DFT results

formula & symmetry & theory & remark & alloy formation enthalpy from the R-3m parent compounds Pb$_2$SnBr$_6$ and Pb$_2$GeBr$_6$ [meV per atom] \\
\hline
Pb4SnGeBr12 & C2/m & PET-OMAD-S (machine-learned potential) & doubtful: it includes the strain energy of another functional's geometry & -0.807 \\